SiCl$_4$ on the α-cristobalite SiO$_2$(101) facet with 4.9 NH$_2$ moieties per nm², adsorbed without dissociation, 0.61/nm² | ωB97M-V//r²SCAN+rVV10 (remark: not checked against measurements; the surface is metastable, as it has a lower form) | adsorption energy E$_{ads}$ (negative = exothermic) -0.54 eV